{"formula": "H2 on CH3-precovered Ru(0001) (6.9 CH3/nm²)", "case": "1.02 nm² cell", "xc": "rev-vdW-DF2", "remark": "this method missed its lab check on clean surfaces", "E_ads (negative if bound) [eV]": -0.40}
{"formula": "HNCO adsorbed on the α-cristobalite SiO2 (101) surface (4.9 single silanols nm⁻²)", "case": "coverage 0.61 per nm², intact", "xc": "RPBE-D3//r²SCAN+rVV10", "remark": "the same calculation in r2SCAN+rVV10 missed its lab check; at best metastable, as a reacted form is lower in r2SCAN+rVV10", "adsorption energy E_ads (negative = exothermic) [eV]": -0.46}
{"formula": "Sn(NMe2)4 adsorbed on Si(100)-(2×1), with one Cl on each dimer atom", "case": "coverage 0.85 per nm², intact", "xc": "RPBE-D3//r²SCAN+rVV10", "remark": "not checked against measurements; the gap nearly closes, so it's sensitive to the cell and method; at best metastable, as a reacted form is lower in r2SCAN+rVV10", "adsorption energy E_ads (negative = exothermic) [eV]": -0.54}
{"formula": "BCl2/hydroxylated α-Al2O3(0001), bridging OH density 15.3 nm⁻²", "case": "coverage 0.73 per nm², intact", "xc": "rev-vdW-DF2//r²SCAN+rVV10", "remark": "not checked against measurements", "adsorption energy E_ads (negative = exothermic) [eV]": -1.64}